Simulation summary

crystal	system	theory	remark	result
HCl/GeO₂(110) (rutile, 0.9 molecules nm⁻² adsorbed on the clean surface)	periodic surface cell, 1.07 nm² in area	r2SCAN+rVV10	from a provisional projection; sensitive to the slab's thickness	initial-state average ICOHP of the back bonds to Ge left unbroken, for surface O that gains 1 added H neighbors -7.64 eV; final-state average ICOHP of the unbroken back bonds to Ge of surface O atoms having 1 added H neighbours -5.20 eV
monolayer H-terminated Ge(111) (one H per top Ge atom) after uptake of a further 3.2 H atoms per nm²	periodic surface cell, 1.25 nm² in area	r2SCAN+rVV10	a rebuilt layer, which a real surface needn't reach; from a provisional projection	average back-bond ICOHP to Ge before surface modification (bonds that stay intact, surface Ge that receives 1 added H) -5.30 eV; average back-bond ICOHP to Ge after surface modification (unbroken bonds, surface Ge with 1 added H) -5.41 eV